DFT results

When Ni2Al2O2(AsO3)(AsO4) [P21/m] is calculated with r2SCAN+U, the net magnetic moment is 0.00 μB per atom.
When ordered In$_3$AsSe$_{2.5}$S$_{0.5}$ [Pmm2] is calculated with r2SCAN+rVV10, the net magnetic moment is 0.00 μB per atom.